Computed values

With r²SCAN, we obtain for HfZrNb$_2$N$_4$ (space group Pmm2, No. 25) (+2% biaxial strain parallel to (001), zero out-of-plane strain) a density of states N(E) averaged over approximately E$_F$ ± 0.2 eV of 0.431 states/eV per atom, an energy difference ΔE with respect to the unstrained lattice of 18.92 meV per atom and a mean in-plane stress σ$_∥$ (positive = tensile) of 13.20 GPa.
With GGA-PBE, we obtain for TaTiAl$_2$ (space group I4/mmm, No. 139) a density of states N(E) averaged over approximately E$_F$ ± 0.2 eV of 0.636 states/eV per atom and an average Fermi velocity of 3.863 10⁵ m/s.
Calculations on Al3NSb2 (space group I-4m2) with GGA-PBE yield a density of states N(E) averaged over approximately E$_F$ ± 0.2 eV of 0.213 states/eV per atom.
Calculations on CoCuIn (space group P3m1, No. 156) with GGA-PBE yield a density of states N(E) averaged over approximately E$_F$ ± 0.2 eV of 0.823 states/eV per atom.
Calculations on CdMgAuSn (space group F$\bar{4}$3m, No. 216) with revPBE yield a density of states N(E) averaged over approximately E$_F$ ± 0.2 eV of 0.491 states/eV per atom and an average Fermi velocity of 10.32 10⁵ m/s.
Calculations on Nb$_2$W$_3$C$_2$N$_3$ (space group P$\bar{6}$m2, No. 187) ((0001)-plane biaxial strain: -2%) with RPBE yield a density of states N(E) averaged over approximately E$_F$ ± 0.2 eV of 0.294 states/eV per atom.
Calculations on PdNi3Ge2Si2 (space group Pm) (-3% uniaxial strain along [100]) with GGA-PBEsol yield a density of states N(E) averaged over approximately E$_F$ ± 0.2 eV of 0.315 states/eV per atom.
With optB86b-vdW, we obtain for GeGa$_2$Te$_4$ (space group R$\bar{3}$m, No. 166) (uniaxial strain ε = +1.5% along [0001]) a density of states N(E) averaged over approximately E$_F$ ± 0.2 eV of 0.388 states/eV per atom.
Calculations on HgPb (space group P$\bar{6}$m2, No. 187) with GGA-PBEsol yield a density of states N(E) averaged over approximately E$_F$ ± 0.2 eV of 0.409 states/eV per atom.
Calculations on Ta3W2C5 (space group R-3m) with DFT-LDA yield a density of states N(E) averaged over approximately E$_F$ ± 0.2 eV of 0.323 states/eV per atom.
With GGA-PBEsol, we obtain for GaAlTe3 (space group C2/m) (remark: doubtful) a density of states N(E) averaged over approximately E$_F$ ± 0.2 eV of 0.137 states/eV per atom.
With GGA-PBEsol, we obtain for CoZnOS (space group P3m1, No. 156) ((0001)-plane biaxial strain: -2.4%) a density of states N(E) averaged over approximately E$_F$ ± 0.2 eV of 0.604 states/eV per atom, an average Fermi velocity of 1.739 10⁵ m/s, an electron spin polarization in an energy window around E$_F$ of -74.55 %, a largest on-site spin moment of 2.368 μ_B, an energy difference ΔE with respect to the unstrained lattice of 8.369 meV per atom and a mean in-plane stress σ$_∥$ (positive = tensile) of -3.868 GPa.